Simulation summary

Ti3Co2Cu, (110) film, about 8 Å thick, with Rh for the outermost Co by PBEsol => theoretical energy gap 0.0 eV
Sr$_{2}$GeO$_{4}$ [P2$_{1}$/c, no. 14] by sX-LDA => theoretical energy gap 5.2 eV
K$_{2}$RhF$_{6}$ [P-3m1, no. 164] by PBEsol => theoretical energy gap 0.0 eV
Hf$_{3}$TiS$_{4}$Se$_{4}$ [Cm, no. 8] by r2SCAN+rVV10 => theoretical energy gap 0.4 eV
Mn3FeSe4F4 [P3m1] by HSE06 => theoretical energy gap 0.0 eV
Au5Ag [P-62m], (10-10) surface, 8.6 Å film by HSE06 => theoretical energy gap 0.0 eV
La6AlSb2 [P-62m], (10-10) surface, 7.3 Å film by HSE06 => theoretical energy gap 0.0 eV
Au$_{3}$Cu$_{2}$In [Cmmm, no. 65], (010) surface, 19.4 Å film by PBEsol => theoretical energy gap 0.0 eV
Ta5Rh [P4/mmm], (110) surface, 9.2 Å film by HSE06 => theoretical energy gap 0.0 eV
ScLiSe2 [P-421m] by vdW-DF => theoretical energy gap 1.1 eV
Y$_{4}$Ru$_{4}$Ga [C2/m, no. 12] by HSE06 => theoretical energy gap 0.0 eV
CaCrO$_{4}$ [Imma, no. 74] by DD-PBE0 => theoretical energy gap 5.4 eV
FeAlGe [P4/nmm] by HSE06 => theoretical energy gap 0.0 eV
Ta$_{4}$In [C2/m, no. 12] by PBEsol => theoretical energy gap 0.0 eV
Hf$_{2}$Nb$_{4}$C$_{3}$ [C2/m, no. 12] by r2SCAN => theoretical energy gap 0.0 eV
Zr4NbPd3 [P4/mmm] by HSE06 => theoretical energy gap 0.0 eV